Simulation summary

the gas-phase dissociative ionization e⁻ + InMe(SiH3) → InMe + SiH3⁺ + 2 e⁻ by PBE0-D3(BJ)//ωB97X-D3(BJ) (remark: not checked against measurements) => Eth (thermochemical, 0 K) 9.37 eV
gas-phase dissociative electron attachment e⁻ + BCl2(NHMe) → BCl(NHMe) + Cl⁻ by r2SCAN-D4//ωB97X-D3(BJ) (remark: not checked against measurements) => Eth (thermochemical, 0 K) 1.47 eV
gas-phase dissociative electron attachment e⁻ + WF6(SMe2) → WF5(SMe2)⁻ + F by PBE0-D3(BJ)//ωB97X-D3(BJ) (remark: not checked against measurements) => Eth (thermochemical, 0 K) 2.03 eV
dissociative electron ionisation of isolated SnCl2(NH3) (products: SnCl2, NH3⁺, 2 e⁻) by B2GP-PLYP-D3(BJ)//ωB97X-D3(BJ) (remark: not checked against measurements) => Eth (thermochemical, 0 K) 10.94 eV
gas-phase dissociative ionization e⁻ + NHtBu → (CH3)2CNH + CH3⁺ + 2 e⁻, parent molecule: tert-butylaminyl radical by CCSD(T)//ωB97X-D3(BJ) (remark: not checked against measurements) => Eth (thermochemical, 0 K) 10.39 eV
the gas-phase ion-pair formation e⁻ + RuO2I → RuO2⁺ + I⁻ + e⁻ by PBE0-D3(BJ)//ωB97X-D3(BJ) (remark: not checked against measurements) => Eth (thermochemical, 0 K) 9.28 eV
gas-phase dissociative electron attachment e⁻ + W(SiMe3)F5 → WF5 + SiMe3⁻ by r2SCAN-D4//ωB97X-D3(BJ) (remark: not checked against measurements) => Eth (thermochemical, 0 K) 1.34 eV
gas-phase dissociative electron attachment e⁻ + GeCl3(dmp) → GeCl2(dmp) + Cl⁻, dmp: 3-dimethylaminopropyl by PBE0-D3(BJ)//ωB97X-D3(BJ) (remark: not checked against measurements) => Eth (thermochemical, 0 K) 0.16 eV
the gas-phase dissociative ionization e⁻ + BCl2I → BCl2 + I⁺ + 2 e⁻ by r2SCAN-D4//ωB97X-D3(BJ) (remark: not checked against measurements) => Eth (thermochemical, 0 K) 13.67 eV
CF2CHO + F⁺ + 2e⁻ channel in the electron ionization of gas-phase CF3CHO, parent molecule: trifluoroacetaldehyde by B2GP-PLYP-D3(BJ)//ωB97X-D3(BJ) (remark: this method's mean absolute error is over its lab check's limit) => Eth (thermochemical, 0 K) 22.18 eV
gas-phase dissociative ionization e⁻ + AlMe2(OSiMe3) → AlMe2 + OSiMe3⁺ (rearranged) + 2 e⁻ by r2SCAN-D4//ωB97X-D3(BJ) (remark: not checked against measurements) => Eth (thermochemical, 0 K) 11.74 eV
gas-phase dissociative electron attachment e⁻ + Hf(NH2)(NMe2) → Hf(NMe2) + NH2⁻ by ωB97M-V//ωB97X-D3(BJ) (remark: not checked against measurements) => Eth (thermochemical, 0 K) 3.74 eV
SrCl⁻ formation by electron attachment to gas-phase SrCl2 with loss of a neutral chlorine atom by PBE0-D3(BJ)//ωB97X-D3(BJ) (remark: not checked against measurements) => Eth (thermochemical, 0 K) 3.69 eV
the gas-phase dissociative electron attachment e⁻ + 1,3-C4H6 → CH2CHCHCH + H⁻, parent molecule: 1,3-butadiene by ωB97M-V//ωB97X-D3(BJ) (remark: not checked against measurements) => Eth (thermochemical, 0 K) 4.00 eV
NiO + H⁺ + 2e⁻ channel in the electron ionization of gas-phase Ni(O)H by CCSD(T)//ωB97X-D3(BJ) (remark: not checked against measurements; a ground state's spin is unsure) => Eth (thermochemical, 0 K) 15.40 eV
gas-phase ion-pair formation e⁻ + i-C3F7I → CF3CFI⁻ + CF3⁺ + e⁻, parent molecule: heptafluoro-2-iodopropane by ωB97M-V//ωB97X-D3(BJ) (remark: not checked against measurements) => Eth (thermochemical, 0 K) 10.45 eV
CF2ICFI + F⁻ channel of DEA to gaseous CF2ICF2I, parent molecule: tetrafluoro-1,2-diiodoethane by r2SCAN-D4//ωB97X-D3(BJ) (remark: not checked against measurements) => Eth (thermochemical, 0 K) 1.36 eV
gas-phase ion-pair formation e⁻ + RhCp(CO)(OH2) → RhCp(OH2)⁻ (as loosely held pieces) + CO⁺ + e⁻ by B2GP-PLYP-D3(BJ)//ωB97X-D3(BJ) (remark: not checked against measurements) => Eth (thermochemical, 0 K) 16.10 eV
F⁻ formation from gaseous WHF5 by electron-induced ion-pair dissociation, leaving WHF4⁺ by r2SCAN-D4//ωB97X-D3(BJ) (remark: not checked against measurements) => Eth (thermochemical, 0 K) 10.07 eV
the gas-phase ion-pair formation e⁻ + Ag(PF3) → Ag⁺ + PF3⁻ + e⁻ by PBE0-D3(BJ)//ωB97X-D3(BJ) (remark: not checked against measurements) => Eth (thermochemical, 0 K) 7.96 eV
the gas-phase ion-pair formation e⁻ + AlMe2(PH3) → AlMe2⁻ + PH3⁺ + e⁻ by PBE0-D3(BJ)//ωB97X-D3(BJ) (remark: not checked against measurements) => Eth (thermochemical, 0 K) 9.45 eV
the gas-phase dissociative electron attachment e⁻ + Mo(CO)2(CNMe) → Mo(CO)2 + CNMe⁻ (as loosely held pieces), CNMe: methyl isocyanide by B2GP-PLYP-D3(BJ)//ωB97X-D3(BJ) (remark: not checked against measurements; a ground state's spin is unsure) => Eth (thermochemical, 0 K) 2.93 eV
gas-phase dissociative ionization e⁻ + Mo(EtCp)(CO)(NO) → Mo(CO)(NO)⁺ + EtCp + 2 e⁻ by ωB97M-V//ωB97X-D3(BJ) (remark: not checked against measurements; the double hybrid and the other functionals disagree; spin-contaminated) => Eth (thermochemical, 0 K) 11.49 eV
gas-phase dissociative ionization e⁻ + GaMe2(PH3) → GaMe(PH3)⁺ + CH3 + 2 e⁻ by B2GP-PLYP-D3(BJ)//ωB97X-D3(BJ) (remark: not checked against measurements) => Eth (thermochemical, 0 K) 8.41 eV